| Formula | System | Method | Minimum bond length from adsorbed-species nitrogen to surface molybdenum [Å] | Longest intra-adsorbate N-H bond length [Å] |
|---|---|---|---|---|
| NH3 on the (110) surface of molybdenum precovered with 7.1 fluorine atoms per nm² | 1.12 nm² surface supercell | rev-vdW-DF2 | 2.30 | 1.03 |